Calculated properties

When alpha-oxygen (O) is calculated with HSE03, the magnetization M is 1.00 μB/atom.
When In2Ga2AlP5 (space group R3m) is calculated with AM05, the volume is 22.3 Å3/atom.
When Cd$_2$MgF$_6$ (space group P-31m, #162) is calculated with DFT (r2SCAN), the reciprocal of the direction-averaged inverse hole effective mass is 1.874 m0.
When Al$_2$GaN$_2$Sb (space group I-4m2, #119) (on the lattice of GaAl2N2As) is calculated with DFT (PBEsol), the near-Fermi-level density of states (DOS, window half-width ≈ 0.2 eV) is 0.261 states/eV per atom, the directionally averaged bare plasma frequency is 4.581 eV, the Drude ħω_p (ab-plane component) is 5.495 eV, the c-axis Drude plasma frequency is 1.603 eV, the direction-averaged resistivity scaling figure of merit (ρ$_{0λ}$) is 17.12 10⁻¹⁶ Ω m² and the in-plane ρλ product is 12.26 10⁻¹⁶ Ω m².
We ran DFT (r2SCAN) on Sn$_2$Mo$_3$V$_3$ (space group R32, #155) and found that its phonon-limited basal-plane resistivity at 300 K is 60.82 μΩ cm, its phonon-limited resistivity along the c axis at 300 K is 57.65 μΩ cm, its total EPC strength λ is 0.433 and its electronic MFP λ$_e$ (T = 300 K) is 3.500 nm.
When Ta$_2$Si$_3$C$_5$ (space group P3m1, #156) (-2.25% uniaxial strain along [0001]) is calculated with DFT (r2SCAN), the volume is 11.7 Å3/atom.
When MgGa2 (space group P6/mmm) is calculated with RPA@r2SCAN, the E$_{form}$ is -0.09 eV per atom. In experiments on MgGa2 (phase not stated), the formation enthalpy is -34.2 kJ/mol (referred to solid Mg and solid Ga).
We ran optB88-vdW on BiAu$_3$Se$_4$ (space group I-42m, #121) and found that its near-Fermi-level density of states (DOS, window half-width ≈ 0.4 eV) is 0.591 states/eV per atom.
When Cu$_2$BaP$_2$ (space group I4/mmm, #139) is calculated with optB88-vdW, the volume is 19.4 Å3/atom.
We ran DFT (PBEsol) on YAsO$_2$F$_2$ (space group P-4m2, #115) and found that its volume is 12.4 Å3/atom.
When Zn$_3$CdO$_4$ (space group Amm2, #38) is calculated with DFT (PBEsol), the θ$_D$ from elastic constants is 302.2 K.
We ran DFT (PBEsol) on SrRuP (space group P4/nmm) and found that its electron-phonon resistivity at 300 K is 42.0 μΩ cm.
When Rb$_4$SSe (space group P4/mmm, #123) (-0.5% biaxial strain in the (001) plane) is calculated with hybrid DFT (HSE06), the volume is 41.2 Å3/atom.
When Cu$_2$NiPt (space group P4/mmm, #123) is calculated with DFT (r2SCAN), the phonon-limited basal-plane resistivity at 300 K is 5.704 μΩ cm, the phonon-limited resistivity along the c axis at 300 K is 6.674 μΩ cm, the total EPC strength λ is 0.218 and the electronic MFP λ$_e$ (T = 300 K) is 14.22 nm.
We ran DFT (r2SCAN) on Pd$_3$Sr$_2$Ge (space group R-3m, #166) and found that its volume is 20.3 Å3/atom.
When AlBN$_2$ (space group Pmn2$_1$, #31) is calculated with mTASK, the calculated minimum vertical band gap is 6.082 eV.
When AlPGeS (space group P3m1, #156) is calculated with HSE06+D3, the calculated band gap is 1.73 eV.
We ran DFT (r2SCAN) on PbCs$_2$I$_4$ (space group C2/m, #12) and found that its E$_{form}$ is -1.50 eV per atom.
When Pd$_2$Pt$_2$Co (space group I4mm, #107) (on the lattice of CoPt2Ni2) is calculated with DFT (PBEsol) (remark: without LO-TO splitting), the highest-frequency Γ mode without LO–TO splitting is 323 1/cm.
We ran HISS on ecandrewsite (TiZnO$_3$) and found that its calculated minimum vertical band gap is 5.555 eV. Measurements on it find a band gap of 3.1 eV.
We ran HISS on NiLaSi$_2$ (space group R-3m, #166) (on the lattice of SrNiSi2) and found that its frequency of the lowest Γ-point optical mode (negative values denote imaginary frequencies) is 120.5 1/cm.
When La2ScSn2 (space group Immm) is calculated with DFT (r2SCAN), the E$_{form}$ is -0.79 eV per atom.
When Cs2Na3LiAsP (space group Pm) is calculated with WC, the E$_{form}$ is -0.45 eV per atom.
When Al$_2$GaScN$_4$ (space group Cmmm, #65) (-1.5% uniaxial strain along [100]) is calculated with DFT (PBEsol), the frequency of the lowest Γ-point optical mode (negative values denote imaginary frequencies) is 191.0 1/cm.